Simulation summary

[r2SCAN meta-GGA] pentacopper silicide [Cm]: formation energy per atom = 0.0 eV/atom